Computed values

| Formula | Symmetry | Case | Method | Remark | Result |
|---|---|---|---|---|---|
| SnPb3S4 | R-3m, rhombohedral | 4 GPa | PBEsol0+SOC | doubtful: the k-mesh, or the interpolation on it, may be too coarse | calculated E_g 0.66 eV |
| Al3NiRhRu | P4mm, tetragonal | - | r²SCAN+rVV10 | - | product of resistivity and electron mean free path along the c direction 27.80 10⁻¹⁶ Ω m² |
| stannite CZGSe | I-42m, tetragonal | applied [001]–[100] shear of +5.4% | PBEsol | without LO-TO splitting | highest-frequency Γ mode without LO–TO splitting 262 cm^-1 |
| Ba5Ca3Cd2 | P1 | - | r2SCAN | - | formation energy per atom -0.12 eV/atom |
| ZnYSr | I4/mmm, tetragonal | - | r²SCAN+SOC | - | atomic volume 32.2 Å^3/atom |
| SnMo4PN2 | P-6m2, hexagonal | - | HISS | - | electronic DOS in a window of about ±0.2 eV centered on the Fermi energy 0.261 states/eV per atom |
| Zr5GeTa2C2 | I4/mmm | - | PET-MAD-S 1.6 (machine-learned potential) | doubtful: the cell and its end members may not have kept one structure | energy relative to the composition-weighted average of Zr3TaC and Ge3TaC in their Pm-3m forms -101.5 meV atom⁻¹ |
| OsIn3 | P42/mnm | - | HSE06 | - | m_e* 0.51 m_e |